Calculated properties

Within optPBE-vdW, BaCo2Si (space group Pmmn) is found to have a DOS near E$_{F}$ (about ±0.2 eV) of 1.222 states/eV per atom, a spin polarization around the Fermi energy of -68.92 % and a maximum spin magnetic moment on a single atom of 0.935 Bohr magnetons.